DFT results

1T-vanadium ditelluride (P-3m1, no. 164) | LDA | magnetic moment: 0.16 μB per atom
Pb3Zn2Te5 (R-3m, no. 166) | PET-MAD-S 1.6 (machine-learned potential) | C44: 22.52 GPa | Poisson's ratio (Hill): 0.355 | aggregate compressional wave velocity V_P: 2.872 km s⁻¹ | transverse sound velocity v_t of the polycrystalline aggregate: 1.361 km s⁻¹ | Debye temperature from elastic wave velocities: 146.8 K
Rh5Fe (P4/mmm, no. 123), 10 GPa | r2SCAN (remark: not the ground state) | magnetic moment: 0.51 μB per atom
Ru3Pt (Imm2, no. 44) | SevenNet-0 (machine-learned potential) | formation energy from the elements: 0.01 eV/atom
Co5B2 (C2/c, no. 15) | SevenNet-l3i5 (machine-learned potential) | formation energy from the elements: -0.25 eV/atom
In3Au2Sb5 (C2/m, no. 12) | PET-MAD-S 1.6 (machine-learned potential) | G_VRH: 20.96 GPa | Young's modulus E in the Hill approximation: 55.71 GPa | Poisson's ratio (Hill): 0.329 | aggregate compressional wave velocity V_P: 3.104 km s⁻¹ | transverse sound velocity v_t of the polycrystalline aggregate: 1.567 km s⁻¹ | Debye temperature from elastic wave velocities: 176.1 K
C10H8N2 (P21/c, no. 14) | HSE06+D3(BJ) (remark: doubtful: it includes the strain energy of another functional's geometry) | formation energy from the elements: 0.13 eV/atom
TiNi2In (P4/mmm, no. 123) | PBEsol | density of states within about 0.2 eV of the Fermi energy: 0.598 states/eV per atom | mean carrier speed at the Fermi energy: 3.324 10⁵ m/s
C14H18Au2Cl4N2 (C2/m) | TPSS | theoretical direct band gap: 1.734 eV
LaMoN3 (Ama2, no. 40) | HSE06 | theoretical direct band gap: 1.920 eV | optical transition energy (median): 5.979 eV
Fe13Ga3 (Amm2, no. 38), 10 GPa | PBEsol | mean atomic volume: 10.8 Å^3/atom
InAl2GaP3Sb (Ima2, no. 46) | PET-OMat-S (machine-learned potential) | aggregate compressional wave velocity V_P: 5.340 km s⁻¹ | transverse sound velocity v_t of the polycrystalline aggregate: 3.038 km s⁻¹ | Debye temperature from elastic wave velocities: 347.0 K
Tl4CdHgSe4 (P2/m, no. 10) | LDA | optical transition energy (median): 2.691 eV
Cd2Be3Se5 (I-4m2) | MACE-MPA-0 (machine-learned potential) | G_VRH: 26.95 GPa | Young's modulus E in the Hill approximation: 70.42 GPa | C11: 101.0 GPa | C12: 25.17 GPa | C13: 49.25 GPa | C33: 101.3 GPa
BaAu3Ni2 (P6/mmm, no. 191) | PBEsol | bulk modulus B_0: 117 GPa
NaAuS (P63/mmc, no. 194) | HSE06 | theoretical VBM–CBM gap: 0.00 eV